Simulation summary

Q: What does PBEsol give for Mo2N5Nb3 in P-6m2 (remark: without LO-TO splitting)?
A: The top zone-centre optical mode is 609 cm⁻¹.